When a thin film exposing the (10$\bar{1}$0) face of GaAl$_{5}$N$_{6}$ (~9 Å slab cut parallel to {11-20} of the hexagonal parent structure, with Sc occupying the outermost Al sites) is calculated with HSE06 hybrid DFT, the CBM depth below vacuum is 1.56 eV.
When tin substituting for phosphorus in cristobalite-type boron orthophosphate (1/5 substitution) is calculated with r2SCAN meta-GGA, the calculated maximum gap around the Fermi energy is 4.765 eV and the calculated HOMO-LUMO energy gap ΔE$_{HL}$ is 0.019 eV.
We ran DFT (PBE) on LiCuBr$_{2}$(100) surface [Pmn2$_{1}$] (8.0 Å slab) (remark: doubtful: it includes the strain energy of another functional's geometry) and found that its E$_{surf}$ is 0.09 J m⁻².
We ran HSE06 hybrid DFT on the (11-20) surface of B2NP [R3m] (8.7 Å film) and found that its CBM depth below vacuum is 4.13 eV.